Computed values

At the r²SCAN ΔSCF level, Cl on O's site in monoclinic ZrO2 (space group P21/c) (charge +3, on the O site with 3 Zr at 2.05 to 2.16 Å, atom: Zr with 6 O at 2.00 to 2.30 Å and 1 Cl at 2.50 Å, 2.4 Å from the defect) (remark: such values missed their lab check, which had only other elements; metastable, as the same atoms form a lower defect) shows a Zr 3d core-level shift relative to the perfect crystal of 0.72 eV, a Zr 3d initial-state CLS vs. defect-free bulk of 0.76 eV and a final-state contribution to the Zr 3d core-level shift relative to the perfect crystal of -0.04 eV.